First-principles data

[r²SCAN+rVV10] a free-standing (110) film of 4 cation layers cut from non-polar orthorhombic (Pbcn) ZrO2, indexed on a 5.0 × 5.6 × 5.2 Å cell, with 3 H2O taken up on each face per 39 Å² cell (remark: not checked against measurements; the Pbcn crystal isn't quite a minimum; it may have no barrier to the lower form; some molecules are loosely bound and turn easily; sensitive to the arrangement of H; only metastable): absolute value of the vacuum-level discontinuity across the film = 0.00 eV, ΔIP vs. bare film (bulk VBM reference, mean of both surfaces) = 0.73 eV
[r²SCAN+rVV10 with HSE06 band edges] monoclinic As2Se3 in P21/c, Mo on As's site, on the 4e site with 3 Se neighbours at a mean 2.43 Å (remark: a lower state may be missing; less sure for a partly filled d or f shell): (+/0) thermodynamic transition level above the valence band edge = 0.62 eV, (+/0) thermodynamic transition level below the conduction band edge = 1.37 eV, (0/−) thermodynamic transition level above the valence band edge = 1.55 eV, (0/−) thermodynamic transition level below the conduction band edge = 0.45 eV
[DLPNO-CCSD(T)/CBS//B3LYP-D4 plus ωB97M-V/SMD solvation] the aqueous cleavage of the Si-Si bond of SiH2(OH)-Si(OH)3 (a cluster model of silicon) by water, 3 further explicit waters, in pure water, associative path (remark: this method missed its lab check): activation free energy at 25 °C (largest rise from the reactants or any earlier minimum) = 130.1 kJ/mol, base-10 logarithm of the per-bond Eyring rate (s⁻¹) in neat water at 25 °C = -10.0
[r²SCAN+rVV10] hydroxylated (0001) surface of α-Al2O3 at a bridging OH coverage of 15.3 nm⁻², loss peak (mostly the O-H stretch of OH bonded to two Al; the lower in wavenumber of 2 such) in the infrared difference spectrum (after less before, reacting groups only, field normal to the surface, 20 cm-1 line width) of the step O-H* + MoOCl4 → O-MoOCl3* + HCl, simulation cell of 1.4 nm² (remark: such values missed their lab check in r2SCAN+rVV10; the product may have lower forms): ν̃_harm = 3806 cm-1